Computed values

r2SCAN gives Th₂IrS (thorium iridium sulfide) (No. 63) a ρ_calc of 11.94 g/cm^3, a decomposition energy ΔEd (compound minus competing phases) of 47 meV atom⁻¹, a cohesive energy Ec of 7.02 eV atom⁻¹ and a N(EF) of 0.62 per eV per atom.
r2SCAN+rVV10 predicts that In2SnO4 (P4212) has a ρ_calc of 6.54 g/cm^3 and a cohesive energy Ec of 4.53 eV atom⁻¹.